Computed values

formula	symmetry	method	elastic constant C44 [GPa]
BiSbSe3	R3m	PBE+D3(BJ)	29.93
TaSi3C4	P3m1	MACE-MPA-0 (machine-learned potential)	68.49